r2SCAN+rVV10 gives rhombohedral YOF (R-3m) (remark: or more) an electron effective mass in the heaviest direction of 50 m₀ and a maximum eigenvalue of the hole effective-mass tensor of 50 m₀.